* [Ni(NH2OH)2(H2O)4]²⁺ complex in water, octahedral, triplet, ligand bound by 2 amine N, protonated at O on N ×2; ligand, in any protonation state: hydroxylamine: B3LYP-D4/C-PCM with 12 explicit outer waters mean Ni–N_amine distance 2.097 Å, d_avg(Ni–OH₂) 2.119 Å, nHB donated to outer-shell waters 8, number of H-bonds accepted from outer-shell waters 3